Within mBEEF, IrPtNiGa in P4/nmm (remark: doubtful: it includes the strain energy of another functional's geometry) is found to have a formation enthalpy of -0.36 eV/atom.
Within DFT (r2SCAN), Li3LuAs2 in P-3m1 is found to have a formation enthalpy of -1.12 eV/atom.
Within rev-vdW-DF2, HfTiS2Se2 in P2/m is found to have a formation enthalpy of -1.42 eV/atom.
Within DFT (r2SCAN), Sc$_5$In$_2$N$_7$ in C2/m (ordered C2/m structure with 33% unlike-atom pairs) is found to have a formation enthalpy of -1.54 eV/atom.
Within DFT (r2SCAN), Fe$_4$CoPd$_3$B$_4$ in Amm2 is found to have a formation enthalpy of -0.07 eV/atom.
Within DFT (r2SCAN), Hf$_3$TaBi$_2$As$_2$ in P3m1 is found to have a formation enthalpy of -0.52 eV/atom.
Rh2CoAs in I4/mmm was studied in DFT (r2SCAN), where its formation enthalpy equals -0.17 eV/atom.
Within DFT (r2SCAN), Cd6STeSe4 in C2/m is found to have a formation enthalpy of -0.60 eV/atom.
GaAl$_2$Se$_3$ in C2/m was studied in r2SCAN-L (remark: doubtful: it includes the strain energy of another functional's geometry), where its formation enthalpy equals -0.76 eV/atom.
Within hybrid DFT (HSE06), PdCrSe$_4$ in P2/m (remark: doubtful: it includes the strain energy of another functional's geometry) is found to have a formation enthalpy of -0.45 eV/atom.
AuSn$_4$ in I4$_1$/a was studied in LAK (remark: doubtful: it includes the strain energy of another functional's geometry), where its formation enthalpy equals 0.25 eV/atom. Experimentally, AuSn4 (phase not stated) has a formation enthalpy of -9.25 kcal/mol (298.15 K).
AcFeO$_6$I in P312 was studied in DFT-PBEsol (remark: doubtful), where its formation enthalpy equals -1.63 eV/atom.
Within RPA@r2SCAN, GaB$_2$N$_2$As in Fmm2 is found to have a formation enthalpy of -0.30 eV/atom.
HfGa$_{12}$ in Fm-3m was studied in SCAN+rVV10, where its formation enthalpy equals 0.36 eV/atom.
YGeNO2 in Imma was studied in DFT-PBEsol, where its formation enthalpy equals -1.94 eV/atom.
Co10CuPd in P-6m2 was studied in TM (remark: doubtful: it includes the strain energy of another functional's geometry), where its formation enthalpy equals 0.06 eV/atom.